First-principles data

S1 Se1 Te2 Zr2 in Pm, ultrathin sheet, 3 layers by r2SCAN+D3(BJ) => average distance from each atom to its closest neighbor 2.696 angstrom, vertical distance between the top and bottom atoms 16.25 angstrom, mean interlayer d-spacing 6.445 angstrom
Pd5 Se4(010) slab in P21/c, 9.2 Å film by DFT (PBEsol) => average distance from each atom to its closest neighbor 2.410 angstrom, height difference between the highest and lowest nuclei in the film 8.392 angstrom, shortest interatomic contact 2.352 angstrom
MoMn2Al in Fm-3m, (110) surface, 6.2 Å film by r2SCAN meta-GGA (remark: doubtful) => average distance from each atom to its closest neighbor 2.607 angstrom, height difference between the highest and lowest nuclei in the film 4.464 angstrom, shortest interatomic contact 2.536 angstrom
Pb5 S1 Se2 Te2(001) slab in Immm, 11.0 Å film by HSE06 hybrid DFT => average distance from each atom to its closest neighbor 3.035 angstrom, height difference between the highest and lowest nuclei in the film 8.847 angstrom, shortest interatomic contact 2.975 angstrom
Cl1 Cu1 In2 Se3(010) slab in Cm, 10.2 Å film by r2SCAN meta-GGA => average distance from each atom to its closest neighbor 2.454 angstrom, height difference between the highest and lowest nuclei in the film 9.338 angstrom, shortest interatomic contact 2.323 angstrom
Bi3 Ca2 In2(100) slab in C2/m, 8.1 Å film by r2SCAN meta-GGA => average distance from each atom to its closest neighbor 3.086 angstrom, height difference between the highest and lowest nuclei in the film 7.572 angstrom, shortest interatomic contact 2.955 angstrom
Cd4 Hg1 O5(100) slab in C2/m, 14.4 Å film by r2SCAN meta-GGA => average distance from each atom to its closest neighbor 2.196 angstrom, height difference between the highest and lowest nuclei in the film 13.42 angstrom, shortest interatomic contact 2.051 angstrom
Ca3 Fe1 N3(010) slab in Cmcm, 9.9 Å film by r2SCAN meta-GGA => average distance from each atom to its closest neighbor 2.053 angstrom, height difference between the highest and lowest nuclei in the film 8.120 angstrom, shortest interatomic contact 1.802 angstrom
Ag8Cu, (100) film, about 9 Å thick ({731} on the underlying cubic axes), with Pd for the outermost Ag by DFT (PBEsol) => average distance from each atom to its closest neighbor 2.677 angstrom, vertical distance between the top and bottom atoms 8.210 angstrom, shortest interatomic distance between a substituted site and the remainder of the film 2.549 angstrom
In1 Ir4 Y5(110) slab in P4/mmm, 7.1 Å film by r2SCAN meta-GGA => average distance from each atom to its closest neighbor 2.879 angstrom, height difference between the highest and lowest nuclei in the film 5.035 angstrom, shortest interatomic contact 2.756 angstrom
ScZr2Zn6 in P6/mmm, (10-10) surface, 19.2 Å film by r2SCAN meta-GGA => average distance from each atom to its closest neighbor 2.628 angstrom, height difference between the highest and lowest nuclei in the film 17.37 angstrom, shortest interatomic contact 2.457 angstrom
Au5 Ga2 Zn2(100) slab in C2/m, 13.8 Å film by DFT (PBEsol) => average distance from each atom to its closest neighbor 2.573 angstrom, height difference between the highest and lowest nuclei in the film 12.07 angstrom, shortest interatomic contact 2.512 angstrom
Al5 Cu1 Pt1 Sr1(010) slab in Imm2, 14.6 Å film by r2SCAN meta-GGA => average distance from each atom to its closest neighbor 2.542 angstrom, height difference between the highest and lowest nuclei in the film 13.45 angstrom, shortest interatomic contact 2.327 angstrom
Fr2SnI4 in I4/mmm, (100) surface, 6.1 Å film by HSE06 hybrid DFT => average distance from each atom to its closest neighbor 3.301 angstrom, height difference between the highest and lowest nuclei in the film 3.257 angstrom, shortest interatomic contact 2.956 angstrom
Al1 Ga2 In2 N5(100) slab in C2, 14.8 Å film by r2SCAN meta-GGA => average distance from each atom to its closest neighbor 1.945 angstrom, height difference between the highest and lowest nuclei in the film 13.94 angstrom, shortest interatomic contact 1.804 angstrom
Al1 Si1 Ta1(0001) slab in P3212, 11.2 Å film by r2SCAN meta-GGA => average distance from each atom to its closest neighbor 2.622 angstrom, height difference between the highest and lowest nuclei in the film 8.958 angstrom, shortest interatomic contact 2.606 angstrom
Ca2 Ga2 Mg2 Sr1(11-20) slab in R-3m, 12.1 Å film by r2SCAN meta-GGA => average distance from each atom to its closest neighbor 2.953 angstrom, height difference between the highest and lowest nuclei in the film 10.34 angstrom, shortest interatomic contact 2.710 angstrom
Pb3 Se1 Sn2 Te4(100) slab in I4/mmm, 4.5 Å film by r2SCAN meta-GGA => average distance from each atom to its closest neighbor 2.962 angstrom, height difference between the highest and lowest nuclei in the film 4.020 angstrom, shortest interatomic contact 2.843 angstrom
La3 N1 Zn1(11-20) slab in R-3c, 14.1 Å film by r2SCAN meta-GGA => average distance from each atom to its closest neighbor 2.594 angstrom, height difference between the highest and lowest nuclei in the film 13.13 angstrom, shortest interatomic contact 2.285 angstrom
Mg1 Ni4 P2(11-20) slab in R-3m, 5.6 Å film by r2SCAN meta-GGA => average distance from each atom to its closest neighbor 2.223 angstrom, height difference between the highest and lowest nuclei in the film 4.029 angstrom, shortest interatomic contact 2.127 angstrom
Co6 Ga5 Hf1(010) slab in Cmmm, 18.3 Å film by r2SCAN meta-GGA => average distance from each atom to its closest neighbor 2.477 angstrom, height difference between the highest and lowest nuclei in the film 16.63 angstrom, shortest interatomic contact 2.423 angstrom
Ag1 Pt5(110) slab in P4/mmm, 3.9 Å film by r2SCAN meta-GGA => average distance from each atom to its closest neighbor 2.702 angstrom, height difference between the highest and lowest nuclei in the film 2.015 angstrom, shortest interatomic contact 2.659 angstrom
Ag2 Ir1 Zn8(001) slab in Immm, 5.7 Å film by r2SCAN meta-GGA => average distance from each atom to its closest neighbor 2.577 angstrom, height difference between the highest and lowest nuclei in the film 4.541 angstrom, shortest interatomic contact 2.565 angstrom
Co2 Fe3 Mn1(010) slab in Cmmm, 11.9 Å film by r2SCAN meta-GGA => average distance from each atom to its closest neighbor 2.433 angstrom, height difference between the highest and lowest nuclei in the film 10.13 angstrom, shortest interatomic contact 2.403 angstrom